1,2,4-triazole adsorbed on Ru(0001), with a full layer of H in fcc hollows, intact molecule, surface coverage 0.99 nm^-2 by r2SCAN+rVV10 → net Bader charge of the adsorbate 0.08 e, ΔWF on adsorption -0.54 eV
tBuOH adsorbed on amorphous SiO2 with 4.1 OH per nm², coverage 0.69 per nm², intact by r2SCAN+rVV10 (remark: one small patch, and a learned potential made the glass; the surface is metastable, as it has a lower form) → net Bader charge of the adsorbate 0.07 e, E_vac(after adsorption) − E_vac(before adsorption) 0.12 eV
HNEt2 adsorbed on bare NiAl(110), intact molecule, surface coverage 1.08 nm^-2 by r2SCAN+rVV10 → net Bader charge of the adsorbate -0.10 e, ΔWF on adsorption -1.33 eV
atomic F on hydroxylated monoclinic ZrO2(-111) bearing 4.5 bridging OH per square nanometre, 0.75 adsorbates per nm² by r2SCAN+rVV10 (remark: a bond of the surface opens) → net Bader charge of the adsorbate -0.75 e, E_vac(after adsorption) − E_vac(before adsorption) 0.29 eV, size of the Hirshfeld-partitioned spin moment on the adsorbed species 0.00 μ_B
Cu(111) with adsorbed PF3 and no other surface species or termination layer, intact molecule, surface coverage 1.14 nm^-2 by r2SCAN+rVV10 → net Bader charge of the adsorbate -0.02 e, ΔWF on adsorption -0.09 eV
hexafluorobutadiene adsorbed on TiN(111), with a full layer of O in the places of the next N, and H on one O in three, intact molecule, surface coverage 1.08 nm^-2 by r2SCAN+rVV10 (remark: an idealized termination; at best metastable, as a reacted form is lower in r2SCAN+rVV10) → net Bader charge of the adsorbate -0.02 e, ΔWF on adsorption 0.05 eV
Si2H6 adsorbed on OH-terminated amorphous InGaZnO4 (6.9 OH nm⁻²), intact molecule, surface coverage 0.86 nm^-2 by r2SCAN+rVV10 (remark: one small patch, and a learned potential made the glass; the surface is metastable, as it has a lower form; at best metastable, as a reacted form is lower in r2SCAN+rVV10; some Bader basins are ill defined) → net Bader charge of the adsorbate 0.02 e
hydrogen adatom on fluorine-terminated silicon (100)-(2×1) with one fluorine atom on each dimer atom, 0.85 adsorbates per nm² by r2SCAN+rVV10 (remark: a bond of the surface opens) → net Bader charge of the adsorbate -0.68 e, E_vac(after adsorption) − E_vac(before adsorption) -0.18 eV, size of the Hirshfeld-partitioned spin moment on the adsorbed species 0.02 μ_B
tmeda adsorbed on Si-terminated CoSi2(111) precovered with 16.1 Si per nm², 1.12 nm² cell, tmeda: tetramethylethylenediamine by rev-vdW-DF2 → net Bader charge of the adsorbate -0.07 e, adsorption-induced work function shift Δφ -2.20 eV, highest-frequency harmonic mode of the adsorbate 3030 cm-1
Rh(211) with adsorbed SiHCl2 by rev-vdW-DF2 (remark: some starts fell apart, so it may be short-lived) → net Bader charge of the adsorbate 0.14 e, ΔΦ_ads at an area of 1.07 nm² per adsorbate 0.09 eV, highest-frequency harmonic mode of the adsorbate 2140 cm-1
Mo(321) with adsorbed CHCHCC by rev-vdW-DF2 → net Bader charge of the adsorbate -1.99 e, ΔΦ_ads at an area of 1.11 nm² per adsorbate -0.17 eV, highest-frequency harmonic mode of the adsorbate 3032 cm-1
Al(NMe2)3 adsorbed on bare Ge(100), with buckled dimers (p(2×2)), intact molecule, surface coverage 0.78 nm^-2 by r2SCAN+rVV10 → net Bader charge of the adsorbate 0.24 e, E_vac(after adsorption) − E_vac(before adsorption) -1.01 eV